Relaxed structures from a DFT study of the aqueous cleavage of the Si-O bond of Si(OH)3-OB(OH)2 (a cluster model of borosilicate glass) by H3PO4 with H3O⁺; 3 further explicit waters, its parts already together

They can include metastable forms and fragments. Learned potentials proposed many of the starting structures.

The reactants' complex (1 B, 17 H, 14 O, 1 P and 1 Si atoms, charge +1, singlet), relaxed in B3LYP-D4 in a continuum of water:
34
pbc="F F F"
O -0.602 -1.036 1.989
B -0.959 -2.089 1.154
O -1.622 -3.144 1.701
O -0.64 -2.039 -0.163
Si -0.09 -1.372 -1.534
O -0.276 -2.56 -2.633
O -0.938 -0.018 -1.88
O 1.488 -0.963 -1.463
O 0.06 2.378 -1.908
P 0.927 2.646 -0.632
O 0.031 3.134 0.54
O 1.734 3.961 -0.94
O 1.785 1.463 -0.298
O 1.859 -0.025 1.785
O -3.206 0.435 -0.705
O 3.085 -1.92 0.623
O -1.736 1.479 1.398
H -0.842 -1.188 2.919
H -1.839 -3.836 1.058
H 0.023 -2.408 -3.543
H -1.86 0.123 -1.487
H 1.686 -0.055 -1.117
H -0.329 1.442 -1.96
H -2.19 1.799 2.195
H 2.434 3.873 -1.611
H 0.925 -0.364 1.906
H 2.397 -0.827 1.398
H 1.818 0.655 1.025
H -2.837 0.908 0.077
H -3.763 1.083 -1.164
H 2.603 -1.825 -0.229
H 2.863 -2.805 0.954
H -1.322 0.624 1.65
H -0.666 2.471 0.896

The products' complex (1 B, 17 H, 14 O, 1 P and 1 Si atoms, charge +1, singlet), relaxed in B3LYP-D4 in a continuum of water:
34
pbc="F F F"
O -0.046 1.537 -3.473
B -0.672 0.314 -3.331
O -1.913 0.141 -3.872
O -0.052 -0.702 -2.657
Si -1.155 -1.399 0.764
O -2.435 -1.544 1.766
O -1.575 -1.828 -0.731
O 0.081 -2.244 1.418
O 1.176 0.912 2.335
P -0.043 1.413 1.492
O -0.599 0.154 0.727
O 0.266 2.504 0.529
O -1.105 1.892 2.517
O -2.078 0.104 4.073
O 2.502 -0.987 1.139
O 2.389 -0.24 -1.466
O 1.638 2.205 -1.576
H -0.56 2.194 -3.968
H -2.275 -0.748 -3.738
H -3.328 -1.36 1.431
H -1.024 -1.499 -1.487
H -0.014 -3.194 1.586
H 1.79 0.237 1.893
H 1.798 -1.664 1.264
H 1.086 2.347 -0.713
H -2.895 0.388 4.514
H -2.352 -0.581 3.426
H -1.484 1.202 3.181
H 2.5 -0.563 -0.534
H 3.313 -1.346 1.532
H 0.841 -0.514 -2.276
H 3.19 -0.498 -1.948
H 2.058 1.274 -1.491
H 0.979 2.092 -2.327

An intermediate (1 B, 17 H, 14 O, 1 P and 1 Si atoms, charge +1, singlet), relaxed in B3LYP-D4 in a continuum of water:
34
pbc="F F F"
O 4.455 0.935 0.358
B 3.909 0.258 1.434
O 4.73 -0.058 2.491
O 2.598 -0.074 1.416
Si 1.23 0.131 0.374
O 0.857 -1.512 0.434
O 2.072 0.793 -0.919
O 0.439 1.174 1.424
O -1.191 0.122 -3.066
P -0.797 1.02 -1.864
O -2.049 1.843 -1.458
O 0.31 1.985 -2.394
O -0.281 0.226 -0.688
O -2.342 -2.116 -2.379
O -2.13 1.842 1.098
O -1.56 -2.343 0.167
O -3.098 -0.724 1.368
H 5.397 1.146 0.437
H 4.26 -0.523 3.199
H 1.437 -2.034 1.008
H 3.018 0.981 -0.748
H 0.935 1.375 2.232
H -1.689 -0.732 -2.84
H -2.149 1.951 -0.438
H 1.19 1.7 -1.982
H -2.065 -2.856 -2.947
H -1.824 -2.293 -0.8
H -3.313 -2.101 -2.429
H -1.171 1.691 1.325
H -2.432 2.607 1.61
H -2.167 -1.67 0.679
H -0.589 -2.026 0.253
H -2.795 0.216 1.333
H -3.195 -0.934 2.31

An intermediate (1 B, 17 H, 14 O, 1 P and 1 Si atoms, charge +1, singlet), relaxed in B3LYP-D4 in a continuum of water:
34
pbc="F F F"
O 0.222 1.428 4.224
B -0.398 1.775 3.061
O -1.471 2.601 3.016
O 0.14 1.231 1.887
Si -0.564 1.048 0.047
O -1.413 2.428 0.372
O -1.138 -0.421 0.562
O 1.005 1.15 -0.483
O -1.634 -1.518 -2.024
P -1.471 -0.167 -2.644
O -2.789 0.213 -3.414
O -0.345 -0.1 -3.739
O -1.185 0.93 -1.597
O 1.894 -0.591 -2.378
O 2.144 -0.317 2.232
O 0.684 -2.378 1.105
O 0.639 -2.674 -1.448
H -0.17 1.844 5.007
H -1.731 2.756 2.079
H -2.016 2.724 -0.327
H -1.559 -0.954 -0.142
H 1.693 1.399 0.152
H 0.706 -2.641 -0.423
H -2.807 1.092 -3.834
H 0.576 -0.265 -3.376
H 0.948 0.614 2.073
H 1.757 0.094 -1.677
H 2.813 -0.528 -2.681
H 1.799 -1.187 1.924
H 2.362 -0.438 3.169
H 0.4 -3.135 1.641
H -0.061 -1.727 1.12
H -0.29 -2.333 -1.68
H 1.26 -1.954 -1.805
